First-principles data

* reaction Ru(Me-amd)2(CO)2* + O* → Ru(CH3NC(CH3)NCH2)(Me-amd)(CO)2* + OH* on Ru(10-15) precovered with 5.9 O per nm², 1.69 nm² cell, Me-amd: N,N'-dimethylacetamidinate: optB88-vdW//rev-vdW-DF2 (remark: the same calculation in rev-vdW-DF2 missed its lab check on clean surfaces' barriers; the layer rearranges into a higher form than its reference, and a lower one may exist; the search may have missed a lower arrangement of the layer; it binds differently on the clean surface; the clean surface's cell may differ in width) transition-state energy relative to that on the clean surface, both referenced to the gas phase 2.21 eV